DFT results

When GeCSi6 [Cm] is calculated with GFN1-xTB (tight binding) (remark: doubtful: the cell and its end members may not have kept one structure), the ΔE_mix vs. C2/m GeSi3 and C2/m CSi3 is -84.61 meV/atom.